Computed values

AcGaSi (P$\bar{6}$m2), (11$\bar{2}$0) face by r²SCAN → surface energy γ 0.87 J m⁻²
K2H7F9 (P1), (101) surface by r2SCAN+rVV10 → surface energy γ 0.20 J m⁻²
AlOI (Pca21), (120) surface by r2SCAN+D4 → surface energy γ 0.20 J m⁻²
Ca$_6$GaSbO$_2$ (Fm$\bar{3}$m), (2 1 1) face by r²SCAN → surface energy γ 0.88 J m⁻²
LiSr$_2$CuO$_4$ (I4/mmm), (2 1 3) face by r²SCAN (remark: may be polar) → surface energy γ 0.99 J m⁻²
LiMgF$_3$ (R3c), (01$\bar{1}$5) face by r²SCAN → surface energy γ 0.91 J m⁻²
Ba3Ir4Ge4 (I-43m), (211) surface by r2SCAN+rVV10 → surface energy γ 1.15 J m⁻²
rock-salt LaO (Fm-3m), (100) surface by r2SCAN+rVV10 → surface energy γ 1.05 J m⁻²